Crystal  Space group  Case  Functional  Remark  Result  experiment
monoclinic Sc4SeS5  C2/m, monoclinic  interstitial Sc, at the defect's most favorable μ limit  r2SCAN with HSE06 band edges  further charges may be stable; Its formation energy is below zero at every Fermi level, so either the crystal takes up this defect in bulk, or a competing phase that would limit it isn't listed  formation energy in the +3 charge state with the Fermi level at the valence band maximum -5.26 eV; formation energy in the +2 charge state with the Fermi level at the valence band maximum -4.43 eV; formation energy in the +1 charge state with the Fermi level at the valence band maximum -3.51 eV; formation energy in the 0 charge state with the Fermi level at the valence band maximum -2.54 eV  -
(101)-oriented tetragonal yttrium oxyfluoride surface  P4/nmm, tetragonal  F-terminated, with O beneath, from the bulk band edges  DFT (r2SCAN)  -  CBM depth below vacuum -0.58 eV  -
(011)-oriented orthorhombic TaMo3B2C2 surface  Amm2, orthorhombic  Ta-terminated, with C beneath and, on the other side, B-terminated, with B and Mo beneath  DFT (r2SCAN)  -  mean surface excess energy per unit area 3.51 J m⁻²; isotropic part of the mean tensile surface stress 1.3 N/m  -
Bi4FeS7  C2/m  (31-1) surface, ending in S over Bi  DFT (r2SCAN)  -  azimuthally averaged tensile surface stress -0.1 N/m  -
(101)-oriented tetragonal Rh4Zn2AlSn surface  P4/mmm, tetragonal  terminated by half a layer of Zn, with 2 Rh beneath  DFT (r2SCAN)  -  azimuthally averaged tensile surface stress 1.4 N/m  -
(0001)-oriented hexagonal DyPtP surface  P-6m2, hexagonal  terminated by half a layer of Dy, with PtP beneath  DFT (r2SCAN)  -  vertical relaxation of surface dysprosium (negative towards the centre of the slab) -0.42 Å  -
tetragonal CsSH (cesium hydrosulfide)  I4/m, tetragonal  (101) surface plane, Cs-terminated, with CsS2H beneath, from the bulk band edges  hybrid DFT (HSE06)  -  VBM depth below vacuum 5.27 eV  -
B-type scandia  C2/m, monoclinic  -  DFT (r2SCAN)  -  energy above the ground-state hull 66 meV/atom; cohesive energy E_c 7.11 eV per atom; theoretical density 4.14 g/cm³  density 4.163 g/cm³ (monoclinic); Sc2O3 (Ia-3): cohesive energy 7.07 eV per atom (heats of formation)
(30-2)-oriented monoclinic Tl2PbGeS4 surface  P21/c, monoclinic  TlPbGeS3-terminated, with TlS beneath, from the bulk band edges  r2SCAN+rVV10  -  VBM depth below vacuum 5.59 eV  -
monoclinic hafnia  -  defect pair of Ca on the Hf site and an interstitial H atom  hybrid DFT (HSE06)  the host may rearrange around Ca_Hf–H_i(+2)  defect magnetic moment μ in the q = +2 state 1 μB  -
In3AsSe6  P-1  Se on As's site  r2SCAN+rVV10 with HSE06 band edges  -  unpaired-spin count for q = +1 0.00; unpaired-spin count for q = 0 1; unpaired-spin count for q = -1 0.00  -
(100)-oriented tetragonal CoPd3Cu2 surface  P4/mmm, tetragonal  terminated by half a layer of Pd, with CoCu2 beneath  DFT (r2SCAN)  -  surface energy γ 1.80 J m⁻²  -
(0001)-oriented hexagonal Y2AgCuO4 surface  P-6m2, hexagonal  terminated by half a layer of Ag, with O beneath, from the bulk band edges  hybrid DFT (HSE06)  -  CBM depth below vacuum 0.79 eV  -
monoclinic CuAlTeS  Cc, monoclinic  N on the Te site, at the defect's most favorable μ limit  r2SCAN with HSE06 band edges  -  formation energy for E_F in the middle of the band gap 2.02 eV  -
orthorhombic dimanganese boride  Fddd, orthorhombic  neutral Mn vacancy, Wyckoff position 16f (0.12, 0.29, 0.12), in the Mn-rich limit  DFT (r2SCAN)  -  defect formation energy without geometry optimisation 2.82 eV; ΔM_tot 5.8 μB  -
trigonal BaGaSnH  P3m1, trigonal  Ga vacancy  r2SCAN with HSE06 band edges  further charges may be stable  unpaired-spin count for q = 0 1; unpaired-spin count for q = -1 2; unpaired-spin count for q = -2 1; unpaired-spin count for q = -3 0.00  -